Computed values

the gas-phase oxidative addition Ir(Me-amd)(CO) + H2 → IrH2(Me-amd)(CO), Me-amd: N,N'-dimethylacetamidinate / PW6B95-D3(BJ)//ωB97X-D3(BJ) (remark: the same calculation in ωB97M-V missed its lab check on activation energies; a lower saddle may exist) / enthalpy of the singlet transition state for step 2 of 2 relative to the separated reactants at 298 K: -111.9 kJ mol⁻¹